Calculations on LiScRhP (space group F-43m, #216) with PBEsol yield a formation energy of -0.9 eV per atom.
With r2SCAN+rVV10, we obtain for MgTaCo2 (space group P4/mmm, #123) (+0.8% isotropic strain within the (001) plane) a density of states within about 0.2 eV of the Fermi level of 0.470 states/eV per atom, a mean Fermi velocity of 3.928 10⁵ m/s, a spin polarisation near the Fermi level of 39.65 %, a largest spin moment on one atom of 1.003 μB, an energy relative to the unstrained cell of 1.807 meV/atom and a mean in-plane stress, positive in tension of 2.581 GPa.
Calculations on Sr2HfS4 (space group I4/mmm, #139) with PBEsol+SOC yield a hole mass (harmonic mean over directions) of 0.767 m_e.
Calculations on RuPd5 (space group P-62m, #189) with MACE-MPA-0 (machine-learned potential) yield a volume of 15 Å³ per atom.
With HSE06, we obtain for BaSrMo2O8 (space group Pm, #6) (+1.6% isotropic strain within the (100) plane) a lattice constant a of 4.500 Å, a lattice constant b of 5.949 Å, a lattice constant c of 7.618 Å, a density of 4.445 g/cm³, a mean distance to the nearest neighbour of 1.882 Å and a shortest distance from Mo to its first shell of neighbours of 1.732 Å.
With r2SCAN+D3(BJ), we obtain for In3Te4 (space group R-3m) (-1% biaxial strain in the (0001) plane) a lowest optical phonon at the zone centre (negative if imaginary) of 21.35 cm⁻¹.
Calculations on GaAlSb2 (space group R3m, #160) with PBEsol yield a calculated smallest direct gap of 0.436 eV.
Calculations on Au3NbSe2Te2 (space group Cmm2, #35) with PBEsol yield a bulk modulus of 35 GPa.
With MS0, we obtain for Ir2PdCd3 (space group Cmmm, #65) a volume of 16 Å³ per atom.
Calculations on InGa6P7 (space group Imm2) with vdW-DF2 yield a formation energy of -0.4 eV per atom.
With r²SCAN, we obtain for Pb8S3Se4Te (space group R3m, #160) a calculated smallest direct gap of 0.708 eV.
With PBEsol, we obtain for LuAuGe (space group P63mc, #186) (uniaxial strain ε = +1% along [1-100]) (remark: doubtful) an electron-phonon coupling constant λ of 0.158 and an electrons' mean free path at 300 K of 17.91 nm.
Calculations on CsErS2 (space group R-3m, #166) (+1.2% isotropic strain within the (0001) plane) with PBEsol yield a strain normal to the (0001) plane of -0.716 %.
Calculations on MgZrPdGa (space group F-43m, #216) with r²SCAN yield an electron-phonon coupling constant λ of 0.647 and an electrons' mean free path at 300 K of 3.964 nm.
With PET-MAD-S 1.6 (machine-learned potential), we obtain for NaInSnF6 (space group P312) a lowest optical phonon at the zone centre (negative if imaginary) of 45.32 cm⁻¹.
With rev-vdW-DF2, we obtain for ZrHfAg (space group P4/nmm, #129) a formation energy of -0.1 eV per atom.
With PBEsol, we obtain for Ba3Zr2PbO9 (space group P-3m1) (-1.5% biaxial strain in the (0001) plane) a volume of 15 Å³ per atom.
Calculations on Cs2AgAuTiS4 (space group C222, #21) (P = 1 GPa) with r²SCAN (remark: without LO-TO splitting) yield a highest zone-center phonon of 407 cm⁻¹.
With rVV10, we obtain for trigonal GST-147 (uniaxial strain ε = +0.8% along [1-100]) a volume of 33 Å³ per atom.
Calculations on In2Al3P5 (space group I-4m2) (at 2 GPa) with HSE06 yield a calculated smallest direct gap of 2.077 eV.
Calculations on Al7P4Sb3 (space group R3m) with PET-OMAD-S (machine-learned potential) yield a volume of 24 Å³ per atom.
Calculations on In2Ga2AsP3 (space group P3m1) with TASK yield a calculated band gap of 1.1 eV.
Calculations on RuWP2 (space group P63/mmc) with PET-OMat-S (machine-learned potential) (remark: without LO-TO splitting) yield a highest zone-center phonon of 387 cm⁻¹.
Calculations on BaPtAl3 (space group I4mm, #107) with r²SCAN (remark: without LO-TO splitting) yield a highest zone-center phonon of 274 cm⁻¹.